Computed values

Si3GeS8 [I-42m] by HSE06+D3(BJ) (remark: doubtful: it includes the strain energy of another functional's geometry) => E_form -0.7 eV atom⁻¹
Mg12PdIn3 [P4/mmm], neutral V_Mg defect (site 2 of 5), 32-atom cell by r²SCAN => density of states N(E) averaged over approximately E_F ± 0.4 eV 0.392 states/eV per atom
NiCo2S4 [Fd-3m], neutral S vacancy, 28-atom cell by LDA => density of states N(E) averaged over approximately E_F ± 0.4 eV 0.679 states/eV per atom
In4GaAl2As7 [R3m], neutral Al-on-In antisite (site 4 of 4), 42-atom cell, from the pure elements by r²SCAN+D4 => ΔE_f -0.6 eV
CrTi2Ge2 [P4/mbm] by HSE12 => density of states N(E) averaged over approximately E_F ± 0.4 eV 0.267 states/eV per atom
Sc4Cu3AgO8 [R-3m] by r²SCAN => E_form -2.6 eV atom⁻¹
HfPtCuIn [F-43m], neutral O_i defect, 32-atom cell by GGA-PBEsol => density of states N(E) averaged over approximately E_F ± 0.4 eV 0.326 states/eV per atom
Ta3CN2 [P-6m2] by HSE => density of states N(E) averaged over approximately E_F ± 0.4 eV 0.296 states/eV per atom
Sc2HfGa, (110)-oriented film, about 9 Å thick (on the ordered crystal's own axes), with Al for the outermost Ga by GGA-PBEsol => density of states N(E) averaged over approximately E_F ± 0.2 eV 1.333 states/eV per atom
Au4GeBi2 [P21/m], (010)-oriented surface, 9.2 Å film by HSE (remark: doubtful: it includes the strain energy of another functional's geometry) => E_surf 0.6 J m-2
MgHfTiO5 [Cmc21] by HSE => photon energy at which the absorption coefficient reaches 10 μm⁻¹ 5.368 eV, reflectance at 589 nm 10.86 %, refractive index at 589 nm 1.983, optical constant k at λ = 589 nm 0.000, refractive index at 193 nm 2.006, optical constant k at λ = 193 nm 0.809
AgSn2TeSe3 [R-3m], neutral Te_Sn defect (next to 6 Se), 28-atom cell by OFR2 => density of states N(E) averaged over approximately E_F ± 0.4 eV 0.406 states/eV per atom